DFT results

BiMgSbF12 [P1] by r2SCAN+rVV10 (remark: doubtful) => hole conductivity effective mass (directional harmonic mean) 5.316 m_0
MgZn5Se4Te2 [P31m] by AM05 => hole conductivity effective mass (directional harmonic mean) 0.299 m_0
PtCuPS2 [Cmc21] by mTASK => hole conductivity effective mass (directional harmonic mean) 0.470 m_0
Mg4CsP2As [P4/mmm] by PBEsol+D3(BJ) => hole conductivity effective mass (directional harmonic mean) 0.558 m_0